Calculated properties

crystal  space group  case  method  result  experimental value
rock-salt AgCl  Fm-3m  (110) surface, 3.8 Å film  PBEsol  EA 4.34 eV  AgCl (Fm-3m): electron affinity 3 eV
As2BaCa2  Cmc21  (100) surface plane, 9.3 Å film  RPBE  calculated band gap E_g 0.55 eV  -